First-principles data

(0001) surface of α-Al$_2$O$_3$, hydroxylated with 15.3 bridging OH per nm², reaction O-Si(SiCl3)Cl2* + H2O → O-Si(SiCl3)Cl(OH)* + HCl (co-reactant's ligand exchange; following O-H* + Si2Cl6 → O-Si(SiCl3)Cl2* + HCl; the grafted Si is bonded to one O and two OH of the surface; SiCl3 = trichlorosilyl), 1.37 nm² cell
functional: r2SCAN+rVV10
ZPE(adsorbed pre-reaction complex) − ZPE(separated reactants): 0.07 eV
vibrational zero-point energy of the separated products relative to the separated reactants: -0.04 eV

TiN(111) where the next N layer is entirely O, one in three of which bears H, reaction O-H* + TiCl4 → O-TiCl3* + HCl (first ligand exchange), 0.93 nm² cell
functional: r2SCAN+rVV10
ZPE shift of the initial-state adsorption energy (before reaction): 0.01 eV

β-Si3N4(0001) with 6.0 NH2 and 6.0 NH per nm², reaction N-SiH2Cl* + N → N-SiHCl* + NH (hydrogen abstraction by a radical; following N-H* + SiH2Cl2 → N-SiH2Cl* + HCl; the grafted Si is bonded to one NH of the surface), 1.50 nm² cell
functional: r2SCAN+rVV10
remark: no other adsorption site was searched
ZPE(adsorbed pre-reaction complex) − ZPE(separated reactants): 0.01 eV

clean monoclinic HfO$_2$(001) surface, etch step *HfF2 + HF(g) → *HfF2-F + H (on 1 O), where F is shared with Hf (HF splitting its H-F bond; once the site has reacted with 2 HF), 1.06 nm² cell
functional: r2SCAN+rVV10
remark: the surface is metastable, as it has a lower form
zero-point energy change upon adsorption prior to reaction: 0.06 eV

AlN(10-10), with one F on each top Al and one H on each top N, etch step *Al + *NH2 + HCl(g) → *Al-Cl + NH3(g) (HCl turning NH2 into NH3; once the site has reacted with 1 HCl), 0.93 nm² cell
functional: r2SCAN+rVV10
zero-point energy term in the adsorption energy of the pre-reaction complex: 0.04 eV

bare Re(0001), reaction TiCl4 → TiCl3* + Cl* (dissociative adsorption), 1.05 nm² cell
functional: r2SCAN+rVV10
ZPE shift of the initial-state adsorption energy (before reaction): 0.01 eV

fluorinated bixbyite Y2O3(111), with 9.3 F per nm², etch step *YF2 + HCl(g) → *YF2-Cl + H (on 1 O) (HCl splitting its H-Cl bond), at a site with one Y that starts bonded to O at 2.20, O at 2.22, O at 2.28, O at 2.33, F at 2.29 and F at 2.38 Å, 1.94 nm² cell
functional: r2SCAN+rVV10
remark: the surface has many forms, and lower ones may exist
zero-point energy term in the adsorption energy of the pre-reaction complex: 0.05 eV
zero-point vibrational energy (ZPVE) contribution to the reaction energy from isolated reactants to product: 0.14 eV

Si$_2$N$_2$O (amorphous, surface groups per nm²: 1.7 NH$_2$, 3.4 OH, 3.4 NH), etch step (*NH)2(*O)Si(OH) + HF(g) → (*NH)2SiF(OH) + *OH (HF breaking the Si-O back bond, with a neighbouring group of the surface as the proton's relay), at the Si that starts bonded to O at 1.62, O at 1.66, N at 1.70 and N at 1.73 Å, whose 1.66 Å bond breaks, 1.18 nm² cell
functional: r2SCAN+rVV10
remark: one patch of a glass that a learned potential made; one site of one small amorphous model; the surface is metastable, as it has a lower form
zero-point energy term in the adsorption energy of the pre-reaction complex: 0.05 eV